Calculated properties

Compound & Symmetry & System & Functional & Remark & Result \\
\hline
Ir(CH2CHCH2)3/AlCl3/H2 thermal ALD of IrAl (dosed in that order) on Al/Ir-terminated IrAl(110) & - & doses: 10 Pa for 2 s then 100 Pa for 10 s then 100 Pa for 10 s, with 5 s purges & a mean-field microkinetic model on r²SCAN+rVV10//rev-vdW-DF2 (worse than guessing on published processes) & this model missed its lab check; the model has no sink for the precursor's carbon, so any that stays limits growth; no sign that the precursor is stable & highest temperature of the ALD window (scanned from 50 to 400 °C) 400 °C \\
gas-phase dissociative ionization e⁻ + MoCp(OH)2 → Mo(OH)2 + Cp⁺ + 2 e⁻ & - & - & ωB97M-V//ωB97X-D3(BJ) & not checked against measurements; a ground state's spin is unsure & thermochemical threshold energy at 0 K 11.92 eV \\
gas-phase dissociative ionization e⁻ + Al(vinyl)3 → Al(vinyl)2⁺ + C2H3 + 2 e⁻ & - & - & CCSD(T)//ωB97X-D3(BJ) & not checked against measurements & thermochemical threshold energy at 0 K 10.27 eV \\
Mo (110), bare & - & reaction C4H7O* + H2 → butanal + H* at a full inhibitor layer of butanal (bound by butanal → C4H7O* + ½ H2; 5.9 per nm²), in-plane cell area 1.54 nm², pressure of the gas 10 Pa & transition-state theory on optB88-vdW//r²SCAN+rVV10 & r2SCAN+rVV10 missed its lab check on layers' densities and losses; a lower path may exist; the loss may only thin the layer; the reference surface relaxed to a lower form; the saddle may be that of another motion & log10 of the net rate per site in s⁻¹, ignoring competing reactions (150 °C) -6.5; log10 of the net rate per site in s⁻¹, ignoring competing reactions (250 °C) -4.6; log10 of the net rate per site in s⁻¹, ignoring competing reactions (350 °C) -3.2; log10 of the net rate per site in s⁻¹, ignoring competing reactions (450 °C) -2.2 \\
Ni$_2$Ge & Pnma, orthorhombic & crystal structure from r2SCAN, cell edges b, a, c in order of increasing length & r2SCAN & - & ballistic conductance per area (across the (111) plane) 0.630 ×10¹⁵ S/m² \\
baddeleyite-type HfO$_2$ & - & Ti in an interstitial position, net magnetization 1 μB (q = -1), 0 μB (q = -2) & DD-r²SCAN & - & mass-weighted displacement ΔQ between the charge states (-1/-2) 2.81 amu^½ Å; largest displacement of an atom between the charge states (-1/-2) 0.16 Å \\
aqueous conversion of [MnCl3(H2O)3] (octahedral, quintet) to [MnCl3(H2O)2] (square pyramidal, quintet) & - & water gained or lost referenced to the liquid & ωB97M-V/SMD//B3LYP-D4 with no outer waters & not checked against measurements & standard Gibbs energy change at 25 °C 12.2 kJ/mol \\
amorphous form of In$_2$O$_3$ & - & In atom (with a share of the trapped electrons; neighbours O at 2.11, 2.20, 2.21 and 2.22 Å; nearest metal In at 3.11 Å; 1.69 Å from the defect) at an O vacancy (charge 0; the missing O was bonded to 3 In; nearest metals In at 1.7 Å, In at 2.0 Å, In at 2.6 Å, In at 3.8 Å and In at 3.8 Å) & r²SCAN ΔSCF & not checked against measurements; a learned potential made the glass; it may ionize in a larger cell & core-level In 3d binding-energy shift (relative to its element's mean in the defect-free film) -0.25 eV \\